{"formula": "WSeTe", "sg": "#186", "case": "sheet, 1L", "xc": "LDA", "me* [mₑ]": 0.36}
{"formula": "sodium trisulfide", "sg": "#36", "xc": "r2SCAN+rVV10", "me* [mₑ]": 0.51}
{"formula": "BiSbSTe₂", "sg": "#160", "case": "sheet, 1L", "xc": "PBE+D3(BJ)", "me* [mₑ]": 0.11}
{"formula": "bismuth telluride", "sg": "#166", "case": "sheet, 2L", "xc": "PBE+D3(BJ)", "me* [mₑ]": 0.08}
{"formula": "NaAgP4Bi2Se12", "sg": "P1", "xc": "r2SCAN+rVV10", "me* [mₑ]": 1.03}
{"formula": "Cd₁₀Se₈TeS", "sg": "#21", "xc": "r2SCAN", "me* [mₑ]": 0.09}
{"formula": "Cu₂WS₂Se₂", "sg": "#42", "case": "sheet, 1L", "xc": "rev-vdW-DF2", "remark": "doubtful: differences from other cells or methods may come from unequal k-meshes, smearings or other settings", "me* [mₑ]": 1.17}
{"formula": "Ba₂SnPbO₆", "sg": "#87", "xc": "PBEsol", "me* [mₑ]": 0.33}